DFT results

In₃AlSb₄ [I-42m], Ga incorporated on the In sublattice (site 2 of 2), substituted fraction x = 1/12 by N12 => calculated energy of the lowest unoccupied state relative to the highest occupied state 0.000 eV
NaAuS [P6₃/mmc] by r2SCAN+D3(BJ) => calculated energy of the lowest unoccupied state relative to the highest occupied state 0.000 eV